Simulation summary

a bilayer of GaSe-type GaInS2 (S-Ga-In-S from the bottom) midway between AbbA BccB and AbbA CaaC stacking (registry given bottom first, anions in caps) was studied in optB86b-vdW (remark: not checked against measurements), where its ΔE vs. AbbA BccB stacking equals 17.94 meV per unit cell, its spacing of the atomic planes bounding the van der Waals gap equals 3.151 angstrom and its potential step (top vacuum minus bottom vacuum) equals -665.7 mV. The recoil ejection of HfF from the surface of HF-modified monoclinic HfO2(-111) (0.8 HF/nm², starting from the bare surface) (HfF with its shared ligands kicked outward normal to the surface, its Hf bonded to 6 surface O atoms and its F atoms making 1 bonds to surface Hf, Hf 1.71 Å under the uppermost atom, 1.31 nm², 0 K) was studied in r2SCAN molecular dynamics (remark: not checked against measurements), where its estimated outward kinetic energy of the ejected HfFO(OH) after a recoil of 24.39 eV equals 4.66 eV and its estimated outward kinetic energy of the ejected HfFO(OH) after a recoil of 31.9 eV equals 8.78 eV.